DFT results

- AlBa3As3 [Cmce, No. 64]: r²SCAN largest eigenvalue of κ_lat (r2SCAN, phonon BTE, T = 300 K) 1.10 W m⁻¹ K⁻¹
- TlCuHfS3 [Cmcm]: the Bethe-Salpeter equation for an X-ray absorption spectrum (on r2SCAN's bands) (remark: at one of S's 2 sites) σ_abs at the first S K-edge XAS peak (BSE) 0.17 Mb